compound & case & method & remark & electronic reaction energy [eV] & reaction free energy with each gas at 1 bar (200 °C) [eV] & reaction free energy with each gas at 1 bar (300 °C) [eV] & reaction free energy with each gas at 1 bar (400 °C) [eV] \\
\hline
reaction TaCl5(g) + H2(g) + NH3(g) → TaN(s) + 5 HCl(g) & - & optB88-vdW//rev-vdW-DF2 & this method missed its lab check, putting depositions too far uphill & 2.42 & 0.97 & 0.73 & 0.49 \\
the reaction Ru(cod)(CO)3(g) + 9/16 chd(g) → Ru(s) + 0.9062 cod(g) + 15/16 C6H6(g) + 3/2 CO2(g) & chd: 1,3-cyclohexadiene, cod: 1,5-cyclooctadiene & r2SCAN+rVV10//rev-vdW-DF2 & this method missed its lab check, putting depositions too far uphill & -1.17 & -2.26 & -2.48 & -2.70 \\